Calculated properties

Compound	Space group	Case	Method	Result
Li4MoB4	P-3m1	-	PBEsol with the coupling to phonons	electronic heat capacity coefficient γel 9.33 mJ/(mol K²)
YInTe3	P3m1	temperature: 300	Boltzmann equation in r2SCAN+rVV10	κl,avg (300 K, phonon BTE, r2SCAN) 3.36 W/(m·K); κ_lat along the lowest-conductivity axis (T = 300 K, BTE, r²SCAN) 1.06 W/(m·K); fraction of the phonon thermal conductivity carried by interband tunneling at 300 K (r2SCAN BTE) 1 %
monoclinic Cs3InF6	P21/c	-	r²SCAN	net spin moment 0.00 μ_B/atom
monoclinic K3Cu4S4	P2/m	-	r2SCAN+rVV10	formation energy -0.80 eV atom⁻¹